Relaxed structures from a DFT study of NH3 adsorbed on Rh(111) precovered with 11.9 O per nm²

They can include metastable forms and reference structures, such as a clean host or a free molecule. Learned potentials proposed many of the starting structures, and made any amorphous part.

A slab (H3NO12Rh64), relaxed in rev-vdW-DF2 with the first 32 atoms held:
80
Lattice="10.7803 0 0 -5.3901 9.336 0 0 0 22.5" pbc="T T F"
Rh 0 1.556 6
Rh 2.695 1.556 6
Rh 5.39 1.556 6
Rh 8.085 1.556 6
Rh -1.347 3.89 6
Rh 1.347 3.89 6
Rh 4.043 3.89 6
Rh 6.738 3.89 6
Rh -2.695 6.224 6
Rh 0 6.224 6
Rh 2.695 6.224 6
Rh 5.39 6.224 6
Rh -4.043 8.558 6
Rh -1.348 8.558 6
Rh 1.348 8.558 6
Rh 4.043 8.558 6
Rh 1.347 0.778 8.2
Rh 4.043 0.778 8.2
Rh 6.738 0.778 8.2
Rh 9.433 0.778 8.2
Rh 0 3.112 8.2
Rh 2.695 3.112 8.2
Rh 5.39 3.112 8.2
Rh 8.085 3.112 8.2
Rh -1.347 5.446 8.2
Rh 1.347 5.446 8.2
Rh 4.043 5.446 8.2
Rh 6.738 5.446 8.2
Rh -2.695 7.78 8.2
Rh 0 7.78 8.2
Rh 2.695 7.78 8.2
Rh 5.39 7.78 8.2
Rh 1.34 2.338 10.336
Rh 4.048 2.334 10.336
Rh -2.693 9.33 10.336
Rh 6.744 2.335 10.371
Rh 9.428 2.339 10.37
Rh -2.693 4.667 10.431
Rh -0.007 4.669 10.37
Rh 2.696 4.678 10.383
Rh 5.396 4.666 10.374
Rh -4.038 6.997 10.374
Rh -1.346 6.995 10.371
Rh 1.357 7.003 10.391
Rh 4.038 7.005 10.39
Rh 0.016 9.326 10.384
Rh 2.698 9.327 10.391
Rh 5.381 9.33 10.383
Rh 2.693 1.557 12.542
Rh 8.081 1.542 12.582
Rh 0.038 1.555 12.564
Rh 5.344 1.559 12.563
Rh 1.367 3.857 12.564
Rh 4.01 3.853 12.559
Rh 0.009 6.234 12.582
Rh 5.369 6.236 12.575
Rh -4.027 8.605 12.558
Rh -1.374 8.595 12.564
Rh -1.322 3.875 12.828
Rh 6.699 3.88 12.836
Rh 2.686 6.179 12.833
Rh -2.706 6.262 12.836
Rh 1.29 8.591 12.837
Rh 4.076 8.587 12.832
O 0.15 0.091 13.89
O 5.221 0.097 13.893
O 8.077 0.117 13.942
O 0.139 3.032 13.891
O 5.239 3.033 13.891
O 8.08 2.99 13.929
O 2.691 4.492 13.89
O -1.244 5.511 13.929
O 6.617 5.515 13.932
O 4.136 6.947 13.935
O 1.242 6.95 13.942
O -2.703 7.95 13.891
N 2.689 1.558 14.67
H 2.688 0.591 15.022
H 1.852 2.041 15.022
H 3.526 2.039 15.023

A slab (H3NO12Rh64), relaxed in rev-vdW-DF2 with the first 32 atoms held:
80
Lattice="10.7803 0 0 -5.3901 9.336 0 0 0 22.5" pbc="T T F"
Rh 0 1.556 6
Rh 2.695 1.556 6
Rh 5.39 1.556 6
Rh 8.085 1.556 6
Rh -1.347 3.89 6
Rh 1.347 3.89 6
Rh 4.043 3.89 6
Rh 6.738 3.89 6
Rh -2.695 6.224 6
Rh 0 6.224 6
Rh 2.695 6.224 6
Rh 5.39 6.224 6
Rh -4.043 8.558 6
Rh -1.348 8.558 6
Rh 1.348 8.558 6
Rh 4.043 8.558 6
Rh 1.347 0.778 8.2
Rh 4.043 0.778 8.2
Rh 6.738 0.778 8.2
Rh 9.433 0.778 8.2
Rh 0 3.112 8.2
Rh 2.695 3.112 8.2
Rh 5.39 3.112 8.2
Rh 8.085 3.112 8.2
Rh -1.347 5.446 8.2
Rh 1.347 5.446 8.2
Rh 4.043 5.446 8.2
Rh 6.738 5.446 8.2
Rh -2.695 7.78 8.2
Rh 0 7.78 8.2
Rh 2.695 7.78 8.2
Rh 5.39 7.78 8.2
Rh 0.02 0.009 10.36
Rh 5.375 0.009 10.365
Rh 1.346 2.335 10.383
Rh 4.048 2.336 10.382
Rh 6.747 2.34 10.369
Rh 9.426 2.34 10.372
Rh 2.697 4.647 10.36
Rh -2.694 4.668 10.429
Rh -0.008 4.67 10.372
Rh 5.4 4.674 10.373
Rh -1.348 6.991 10.369
Rh 1.355 7.003 10.376
Rh 4.039 7.004 10.379
Rh 6.738 6.99 10.373
Rh -2.694 9.331 10.382
Rh 2.698 9.329 10.376
Rh 0.048 1.528 12.594
Rh 5.326 1.533 12.593
Rh 2.687 1.561 12.601
Rh 1.395 3.862 12.594
Rh 3.98 3.86 12.594
Rh 2.687 6.268 12.58
Rh 1.373 8.543 12.584
Rh 4 8.543 12.58
Rh -4.048 8.627 12.594
Rh -1.36 8.625 12.592
Rh 8.076 1.553 12.729
Rh -0.002 6.233 12.729
Rh 5.373 6.233 12.74
Rh -1.314 3.87 12.794
Rh 6.684 3.871 12.807
Rh -2.706 6.279 12.807
O 6.665 0.724 13.835
O 9.49 0.723 13.833
O 1.424 5.424 13.833
O 3.947 5.424 13.836
O 0.01 7.87 13.835
O 5.362 7.874 13.835
O 0.162 3.018 13.886
O 5.213 3.02 13.893
O 8.08 3.075 13.931
O -1.318 5.469 13.93
O 6.694 5.471 13.938
O -2.704 7.979 13.893
N 2.687 1.559 14.736
H 2.687 0.591 15.082
H 1.849 2.042 15.083
H 3.525 2.043 15.082

A slab (H3NO12Rh64), relaxed in rev-vdW-DF2 with the first 32 atoms held:
80
Lattice="10.7803 0 0 -5.3901 9.336 0 0 0 22.5" pbc="T T F"
Rh 0 1.556 6
Rh 2.695 1.556 6
Rh 5.39 1.556 6
Rh 8.085 1.556 6
Rh -1.347 3.89 6
Rh 1.347 3.89 6
Rh 4.043 3.89 6
Rh 6.738 3.89 6
Rh -2.695 6.224 6
Rh 0 6.224 6
Rh 2.695 6.224 6
Rh 5.39 6.224 6
Rh -4.043 8.558 6
Rh -1.348 8.558 6
Rh 1.348 8.558 6
Rh 4.043 8.558 6
Rh 1.347 0.778 8.2
Rh 4.043 0.778 8.2
Rh 6.738 0.778 8.2
Rh 9.433 0.778 8.2
Rh 0 3.112 8.2
Rh 2.695 3.112 8.2
Rh 5.39 3.112 8.2
Rh 8.085 3.112 8.2
Rh -1.347 5.446 8.2
Rh 1.347 5.446 8.2
Rh 4.043 5.446 8.2
Rh 6.738 5.446 8.2
Rh -2.695 7.78 8.2
Rh 0 7.78 8.2
Rh 2.695 7.78 8.2
Rh 5.39 7.78 8.2
Rh -0.015 4.66 10.348
Rh 2.681 0.004 10.356
Rh 8.092 0.006 10.366
Rh 1.34 2.333 10.38
Rh 4.043 2.334 10.376
Rh 6.745 2.343 10.375
Rh 9.419 2.339 10.385
Rh -2.696 4.668 10.433
Rh 2.696 4.655 10.368
Rh 5.399 4.675 10.371
Rh -1.341 6.989 10.369
Rh 1.344 7.001 10.378
Rh 4.044 7.001 10.376
Rh 6.738 6.99 10.375
Rh -5.384 9.334 10.385
Rh -0.004 9.335 10.362
Rh -1.348 8.605 12.505
Rh 0.044 1.543 12.595
Rh 5.307 1.513 12.582
Rh 2.688 1.564 12.597
Rh 3.991 3.848 12.573
Rh 1.378 3.856 12.593
Rh 2.677 6.22 12.649
Rh 0.005 6.259 12.625
Rh 1.238 8.548 12.592
Rh -3.99 8.635 12.593
Rh 5.398 6.234 12.741
Rh 4.024 8.576 12.696
Rh 8.034 1.54 12.799
Rh -1.315 3.889 12.849
Rh 6.698 3.871 12.811
Rh -2.671 6.29 12.803
O 1.341 5.409 13.822
O 3.984 5.367 13.834
O 2.589 7.794 13.817
O 5.464 7.874 13.842
O 6.542 0.692 13.882
O 9.518 0.789 13.869
O 0.167 3.02 13.894
O 5.21 3.003 13.871
O -1.26 5.55 13.931
O 6.727 5.477 13.934
O -2.584 8.002 13.894
O 8.064 3.096 13.971
N 2.702 1.547 14.735
H 2.728 0.577 15.074
H 1.857 2.008 15.094
H 3.531 2.048 15.08

A slab (H3NO12Rh64), relaxed in rev-vdW-DF2 with the first 32 atoms held:
80
Lattice="10.7803 0 0 -5.3901 9.336 0 0 0 22.5" pbc="T T F"
Rh 0 1.556 6
Rh 2.695 1.556 6
Rh 5.39 1.556 6
Rh 8.085 1.556 6
Rh -1.347 3.89 6
Rh 1.347 3.89 6
Rh 4.043 3.89 6
Rh 6.738 3.89 6
Rh -2.695 6.224 6
Rh 0 6.224 6
Rh 2.695 6.224 6
Rh 5.39 6.224 6
Rh -4.043 8.558 6
Rh -1.348 8.558 6
Rh 1.348 8.558 6
Rh 4.043 8.558 6
Rh 1.347 0.778 8.2
Rh 4.043 0.778 8.2
Rh 6.738 0.778 8.2
Rh 9.433 0.778 8.2
Rh 0 3.112 8.2
Rh 2.695 3.112 8.2
Rh 5.39 3.112 8.2
Rh 8.085 3.112 8.2
Rh -1.347 5.446 8.2
Rh 1.347 5.446 8.2
Rh 4.043 5.446 8.2
Rh 6.738 5.446 8.2
Rh -2.695 7.78 8.2
Rh 0 7.78 8.2
Rh 2.695 7.78 8.2
Rh 5.39 7.78 8.2
Rh 2.697 4.663 10.339
Rh -4.037 6.996 10.346
Rh -1.354 6.994 10.343
Rh 0.006 0.003 10.383
Rh 5.39 0.002 10.387
Rh 8.088 0.001 10.378
Rh 1.34 2.331 10.375
Rh 4.052 2.328 10.371
Rh 6.749 2.341 10.373
Rh 9.423 2.34 10.375
Rh -2.694 4.665 10.431
Rh -0.003 4.668 10.387
Rh 5.395 4.671 10.392
Rh 1.348 6.998 10.382
Rh 4.045 6.998 10.384
Rh -2.694 9.334 10.38
Rh 2.688 1.541 12.584
Rh 0.056 1.555 12.592
Rh 5.317 1.562 12.593
Rh 1.411 3.901 12.579
Rh 3.963 3.902 12.577
Rh 2.691 6.14 12.604
Rh 0.001 6.236 12.613
Rh 5.38 6.234 12.606
Rh -4.028 8.619 12.603
Rh -1.368 8.617 12.609
Rh 8.076 1.569 12.749
Rh 1.345 8.545 12.682
Rh 4.032 8.546 12.684
Rh -1.305 3.892 12.779
Rh 6.676 3.897 12.791
Rh -2.703 6.263 12.916
O 2.69 7.664 13.84
O -0.04 7.795 13.828
O 5.424 7.796 13.819
O 6.622 0.784 13.853
O 9.532 0.783 13.855
O 0.181 3.071 13.87
O 5.191 3.076 13.874
O 8.079 3.121 13.921
O 2.683 4.644 13.938
O -1.217 5.467 13.935
O 6.593 5.472 13.941
O -2.7 7.993 13.922
N 2.684 1.615 14.722
H 2.692 0.662 15.104
H 1.843 2.106 15.053
H 3.516 2.12 15.055

A slab (O12Rh64), relaxed in rev-vdW-DF2 with the first 32 atoms held:
76
Lattice="10.7803 0 0 -5.3901 9.336 0 0 0 22.5" pbc="T T F"
Rh 0 1.556 6
Rh 2.695 1.556 6
Rh 5.39 1.556 6
Rh 8.085 1.556 6
Rh -1.347 3.89 6
Rh 1.347 3.89 6
Rh 4.043 3.89 6
Rh 6.738 3.89 6
Rh -2.695 6.224 6
Rh 0 6.224 6
Rh 2.695 6.224 6
Rh 5.39 6.224 6
Rh -4.043 8.558 6
Rh -1.348 8.558 6
Rh 1.348 8.558 6
Rh 4.043 8.558 6
Rh 1.347 0.778 8.2
Rh 4.043 0.778 8.2
Rh 6.738 0.778 8.2
Rh 9.433 0.778 8.2
Rh 0 3.112 8.2
Rh 2.695 3.112 8.2
Rh 5.39 3.112 8.2
Rh 8.085 3.112 8.2
Rh -1.347 5.446 8.2
Rh 1.347 5.446 8.2
Rh 4.043 5.446 8.2
Rh 6.738 5.446 8.2
Rh -2.695 7.78 8.2
Rh 0 7.78 8.2
Rh 2.695 7.78 8.2
Rh 5.39 7.78 8.2
Rh 2.697 4.665 10.34
Rh -1.352 6.993 10.348
Rh 0.003 0.002 10.383
Rh 5.393 0.001 10.386
Rh 8.088 0.001 10.376
Rh 1.336 2.335 10.364
Rh 4.054 2.331 10.361
Rh 6.749 2.34 10.376
Rh 9.421 2.339 10.377
Rh -2.694 4.665 10.426
Rh -0.004 4.669 10.387
Rh 5.394 4.67 10.393
Rh -4.038 6.995 10.35
Rh 1.349 6.997 10.38
Rh 4.044 6.997 10.382
Rh -2.694 9.329 10.365
Rh 2.688 1.537 12.491
Rh 0.069 1.562 12.611
Rh 5.304 1.568 12.612
Rh 1.416 3.891 12.6
Rh 3.957 3.892 12.6
Rh 2.691 6.139 12.599
Rh 0.002 6.239 12.617
Rh 5.379 6.237 12.608
Rh -4.03 8.631 12.625
Rh -1.369 8.628 12.627
Rh 8.075 1.573 12.742
Rh 1.341 8.547 12.681
Rh 4.035 8.548 12.683
Rh -1.3 3.893 12.768
Rh 6.671 3.897 12.78
Rh -2.704 6.265 12.897
O 6.626 0.786 13.849
O 9.527 0.786 13.85
O 2.689 7.666 13.835
O -0.038 7.796 13.83
O 5.421 7.796 13.822
O 0.172 3.077 13.871
O 5.2 3.081 13.877
O 8.079 3.126 13.91
O 2.683 4.663 13.939
O -1.222 5.469 13.927
O 6.598 5.474 13.931
O -2.7 7.985 13.915
